Computed values

rev-vdW-DF2//r2SCAN+rVV10 gives O3 on chlorinated m-HfO2(-111) with 2.3 on-top and 6.9 bridge-bonded Cl per nm² (coverage 0.76 × 10¹⁴ cm⁻², molecular state) (remark: not checked against measurements; at best metastable, as a reacted form is lower in r2SCAN+rVV10) an adsorption energy (negative if bound) of -0.21 eV.
rev-vdW-DF2 predicts that atomic S adsorbed on bare W(110) (coverage 0.88 per nm²) (remark: the same calculation in r2SCAN+rVV10 missed its lab check) has an adsorption energy (negative if bound) of -6.33 eV.
vdW-DF2 gives BF3/Mo(110), clean surface (coverage 0.89 × 10¹⁴ cm⁻², molecular state) (remark: the same calculation in r2SCAN+rVV10 missed its lab check) an adsorption energy (negative if bound) of -0.27 eV.
RPBE//rev-vdW-DF2 predicts that H2O adsorbed on the Al-terminated (110) surface of γ-TiAl (remark: the same calculation in rev-vdW-DF2 missed its lab check) has an adsorption energy (negative if bound) of -0.27 eV.
RPBE-D3//r2SCAN+rVV10 predicts that CF2 on Si0.5Ge0.5(100)-(2×1):Cl, one Cl on every dimer atom (coverage 0.82 × 10¹⁴ cm⁻², molecular state) (remark: not checked against measurements; one random arrangement of the alloy; at best metastable, as a reacted form is lower in r2SCAN+rVV10) has an adsorption energy (negative if bound) of -0.01 eV.
rev-vdW-DF2 gives trimethyl(pyrrolidino)silane adsorbed on bare RuO2(110) (coverage 0.85 × 10¹⁴ cm⁻², molecular state) (remark: the same calculation in r2SCAN+rVV10 missed its lab check; at best metastable, as a reacted form is lower in r2SCAN+rVV10) an adsorption energy (negative if bound) of -1.63 eV.
RPBE-D3//r2SCAN+rVV10 predicts that AlEt3 adsorbed on amorphous SiO2 with 4.1 OH per nm² (coverage 0.69 × 10¹⁴ cm⁻², molecular state) (remark: the same calculation in r2SCAN+rVV10 missed its lab check; one small patch, and a learned potential made the glass; counts from the monomer, though the vapour can be largely dimers; the surface is metastable, as it has a lower form; at best metastable, as a reacted form is lower in r2SCAN+rVV10) has an adsorption energy (negative if bound) of -0.93 eV.
r2SCAN+rVV10 gives BuPO3H2 adsorbed on bare α-MoO3(010) (coverage 0.77 × 10¹⁴ cm⁻², molecular state) (remark: not checked against measurements) an adsorption energy (negative if bound) of -1.02 eV.
vdW-DF2 predicts that H2S adsorbed on bare CoSi2(111), ending in a Si-Co-Si trilayer (coverage 0.91 per nm², intact) (remark: not checked against measurements; at best metastable, as a reacted form is lower in r2SCAN+rVV10) has an adsorption energy (negative if bound) of -0.13 eV.
rev-vdW-DF2 predicts that Zn_ad on Ir(111) (remark: this method missed its lab check) has an adsorption energy (negative if bound) of -1.74 eV and a formation energy (against Zn(s)) of -0.64 eV.
RPBE//rev-vdW-DF2 gives WCl5* on Si-terminated tetragonal WSi2(112) precovered with 14.5 Si*/nm² (simulation cell of 1.24 nm² in the surface plane) (remark: the same calculation in rev-vdW-DF2 missed its lab check on clean surfaces; the search may have missed a lower arrangement of the layer) an adsorption energy (negative if bound) of -1.22 eV and a change in adsorption energy from the clean surface (positive if weaker) of 0.09 eV.
r2SCAN+rVV10 gives H2 on clean RuAl(110) (coverage 1.00 × 10¹⁴ cm⁻², molecular state) (remark: this method missed its lab check; partly dissociated, with a bond stretched by over 18%) an adsorption energy (negative if bound) of -0.94 eV.
HSE06-D3//r2SCAN+rVV10 gives SiMe3(NMe2) adsorbed on amorphous Si2N2O with 1.7 NH2, 3.4 OH and 3.4 NH per nm² (coverage 0.85 per nm², intact) (remark: not checked against measurements; one small patch, and a learned potential made the glass; the surface is metastable, as it has a lower form) an adsorption energy (negative if bound) of -0.86 eV.
rev-vdW-DF2//r2SCAN+rVV10 gives CoCp(CO)2 adsorbed on Si(100)-(2×1), with one F on each dimer atom (coverage 0.85 × 10¹⁴ cm⁻², molecular state) (remark: not checked against measurements; at best metastable, as a reacted form is lower in r2SCAN+rVV10) an adsorption energy (negative if bound) of -0.51 eV.
optB88-vdW//rev-vdW-DF2 gives H2O adsorbed on Al-terminated Al3Ti(110) (remark: the same calculation in rev-vdW-DF2 missed its lab check) an adsorption energy (negative if bound) of -0.51 eV.
RPBE-D3//r2SCAN+rVV10 predicts that C2H4 adsorbed on hydroxylated rutile SnO2(110), with 4.7 terminal OH and 4.7 bridging OH per nm² (coverage 0.78 per nm², intact) (remark: not checked against measurements; depends on the slab's thickness) has an adsorption energy (negative if bound) of -0.28 eV.
RPA+rSE@PBEsol//r2SCAN+rVV10 predicts that SiMe3Cl adsorbed on bare monoclinic ZrO2(-111) (coverage 0.75 × 10¹⁴ cm⁻², molecular state) (remark: not checked against measurements; at best metastable, as a reacted form is lower in r2SCAN+rVV10) has an adsorption energy (negative if bound) of -0.85 eV.
r2SCAN+rVV10//rev-vdW-DF2 predicts that HfBr4 bound to the Si-terminated (210) face of HfSi (unit cell with b < c < a) (remark: the same calculation in rev-vdW-DF2 missed its lab check) has an adsorption energy (negative if bound) of -2.97 eV and a formation energy (against Hf(s), HBr(g) and H2(g)) of -8.83 eV.
HSE06-D3//r2SCAN+rVV10 gives SiHMe3 adsorbed on bare MgO(100) (coverage 0.71 × 10¹⁴ cm⁻², molecular state) (remark: not checked against measurements) an adsorption energy (negative if bound) of -0.70 eV.
r2SCAN+rVV10//rev-vdW-DF2 predicts that the SiBr2Cl2 adsorbate on a Mo/Si-terminated (110) slab of tetragonal MoSi2 (remark: the same calculation in rev-vdW-DF2 missed its lab check) has an adsorption energy (negative if bound) of -2.10 eV and a formation energy (against HCl(g), SiH4(g), HBr(g) and H2(g)) of -5.32 eV.
ωB97M-V//r2SCAN+rVV10 predicts that aniline adsorbed on GaN(0001), with OH on three in four of the top Ga atoms and H2O on the rest (coverage 0.95 × 10¹⁴ cm⁻², molecular state) (remark: not checked against measurements; the slab has an unscreened polarization field; the surface is metastable, as it has a lower form; at best metastable, as a reacted form is lower in r2SCAN+rVV10) has an adsorption energy (negative if bound) of -0.72 eV.
r2SCAN+rVV10 gives (hexafluoroacetylacetonato)(vinyltrimethylsilane)copper adsorbed on bare Cu(111) (coverage 0.67 × 10¹⁴ cm⁻², molecular state) (remark: this method missed its lab check; partly dissociated, with a bond stretched by over 18%) an adsorption energy (negative if bound) of -1.70 eV.
HSE06-D3//r2SCAN+rVV10 predicts that AlEt3 adsorbed on bare β-Ga2O3(010) (coverage 0.73 × 10¹⁴ cm⁻², molecular state) (remark: not checked against measurements; partly dissociated, with a bond stretched by over 18%; counts from the monomer, though the vapour can be largely dimers; the surface is metastable, as it has a lower form; at best metastable, as a reacted form is lower in r2SCAN+rVV10) has an adsorption energy (negative if bound) of -3.34 eV.
RPBE//rev-vdW-DF2 predicts that CH2NCCH adsorbed on the Ni/Si termination of NiSi(111) (remark: the same calculation in rev-vdW-DF2 missed its lab check) has an adsorption energy (negative if bound) of -2.56 eV and a formation energy (against CH4(g), NH3(g) and H2(g)) of 4.91 eV.
rev-vdW-DF2 predicts that surface-bound AlBrI2 on aluminum-terminated Al3Ta(110) (remark: this method missed its lab check) has an adsorption energy (negative if bound) of -2.61 eV and a formation energy (against Al(s), HBr(g), HI(g) and H2(g)) of -5.41 eV.
rev-vdW-DF2 predicts that Al(NMe2)3 adsorbed on bare Co(0001) (coverage 0.68 × 10¹⁴ cm⁻², molecular state) (remark: the same calculation in r2SCAN+rVV10 missed its lab check; counts from the monomer, though the vapour can be largely dimers) has an adsorption energy (negative if bound) of -2.30 eV.
r2SCAN+rVV10 gives HNEt2 adsorbed on amorphous Al2O3 with 7.2 OH per nm² (coverage 0.90 × 10¹⁴ cm⁻², molecular state) (remark: not checked against measurements; one small patch, and a learned potential made the glass; the surface is metastable, as it has a lower form) an adsorption energy (negative if bound) of -1.46 eV.
rev-vdW-DF2 gives CH3 on clean TiN(100) (coverage 0.86 × 10¹⁴ cm⁻², molecular state) (remark: the same calculation in r2SCAN+rVV10 missed its lab check) an adsorption energy (negative if bound) of -1.83 eV.
HSE06-D3//r2SCAN+rVV10 predicts that Ti(NMe2)4 adsorbed on a free monolayer of MoS2, with one top S in 16 missing (coverage 0.72 × 10¹⁴ cm⁻², molecular state) (remark: not checked against measurements; the gap nearly closes, so it's sensitive to the cell and method) has an adsorption energy (negative if bound) of -1.08 eV.
r2SCAN+rVV10 predicts that iPrOH adsorbed on Ge(100)-(2×1), with one H on each dimer atom (coverage 0.78 × 10¹⁴ cm⁻², molecular state) (remark: not checked against measurements) has an adsorption energy (negative if bound) of -0.37 eV.
RPBE-D3//r2SCAN+rVV10 predicts that atomic O adsorbed on bare 4H-SiC(11-20) (surface concentration 0.93E14 cm-2) (remark: the same calculation in r2SCAN+rVV10 missed its lab check; a bond of the surface opens) has an adsorption energy (negative if bound) of -5.45 eV and an adsorption energy (against half a free O2 molecule) of -2.55 eV.
RPBE-D3//r2SCAN+rVV10 predicts that HfCl4 adsorbed on GaAs(100)-(2×2), ending in As dimers with one H each (coverage 0.78 × 10¹⁴ cm⁻², molecular state) (remark: not checked against measurements) has an adsorption energy (negative if bound) of -0.85 eV.